## hexagonal BiFTe (P63mc), ε_biax = -1% in the (0001) plane
AM05 results
cell volume per atom: 27.6 Å^3/atom

## orthorhombic Ga2N3Sc (Imm2)
PBEsol results
static dielectric constant ε0: 11.7

## chalcopyrite magnesium silicon arsenide
r2SCAN results
cell volume per atom: 23.4 Å^3/atom

## tetragonal AuCu3Pt2 (P4/mmm)
r2SCAN results
remark: doubtful: the average over energy may be far from the value at the Fermi level itself, and can even change the other way
average DOS within approximately ±0.2 eV of the Fermi level: 0.329 states/eV per atom

## hexagonal CsPZn (P63/mmc)
r2SCAN results
effective mass of electrons: 0.37 m0

## monoclinic Al2AuIS3 (Cm)
optB88-vdW results
calculated direct band gap: 1.532 eV

## Cs2NaLiZn2Se4 (C222)
PBEsol results
effective mass of electrons: 0.19 m0

## cubic IrMn3 (Pm-3m)
PBEsol results
remark: without LO-TO splitting
highest phonon wavenumber at q = 0 (without LO–TO splitting): 273 cm⁻¹

## TaNi5 (F-43m), +2.4% uniaxial strain along [111], other dimensions held
optB88-vdW results
average DOS within approximately ±0.2 eV of the Fermi level: 0.764 states/eV per atom

## orthorhombic ordered YZn2Al0.5Ga1.5 (C222)
PET-OMat-S (machine-learned potential) results
ΔEf: -0.41 eV/atom

## NaMnSb (P4/nmm), -1% uniaxial strain along [100]
PBEsol results
cell volume per atom: 24.5 Å^3/atom

## monoclinic FeMnNi8Pt2 (C2/m)
HSE06 results
magnetic moment per atom: 1.28 μ_B/atom

## cubic ordered MgS0.25Se0.75 (Pm-3m), ε_[001] = -0.5%, uniaxial
r2SCAN results
E_strained − E_unstrained: 0.191 meV atom⁻¹
σ (uniaxial, tension positive): -0.583 GPa

## BaAg2Si2 (I4/mmm)
r²SCAN-L results
ΔEf: -0.24 eV/atom

## trigonal CdPbS3Sn (P3m1), ε_biax = -1.5% in the (0001) plane
LDA results
E_strained − E_unstrained: 3.240 meV atom⁻¹
mean in-plane stress σ∥ (positive = tensile): -1.522 GPa

## hexagonal IrRhSi2Zn4 (P-6m2)
HSE06 results
remark: doubtful: it includes the strain energy of another functional's geometry
ΔEf: -0.52 eV/atom